Calculated properties

Crystal & Case & Method & Remark & Electron affinity (from the bulk band edge, face with the higher vacuum level) [eV] & Electron affinity (from the bulk band edge, face with the lower vacuum level) [eV] \\
\hline
freestanding (001)-oriented monoclinic Hf$_{0.5}$Zr$_{0.5}$O$_{2}$ (P21/c) thin film with a thickness of 6 cation layers & 27 Å² in-plane cell with alternate Hf and Zr layers, 1 O replaced by 1 × 2 Cl at each of the two surfaces & r²SCAN+rVV10 & not checked against measurements; the k-mesh can miss a band edge & 4.28 & 3.87 \\
a free-standing (110) film of 8 cation layers cut from polar orthorhombic (Pca21) HfO2 & polar axis c, with 3 HCl taken up on each face per 36 Å² cell & one-shot HSE06 on r²SCAN+rVV10 orbitals and geometries & not checked against measurements; some molecules are loosely bound and turn easily; sensitive to the arrangement of H; the k-mesh can miss a band edge & 3.18 & 3.01 \\